Si0.5Ge0.5(100)-(2×1), with one H on each dimer atom, etch step (*Ge)2(*SiH)GeH + HCl(g) → (*Ge)2(*SiH)GeCl + H2(g) (HCl replacing H), 1.22 nm² cell; r2SCAN+rVV10 (remark: one random arrangement of the alloy); new Ge–Cl bond length in the product 2.19 Å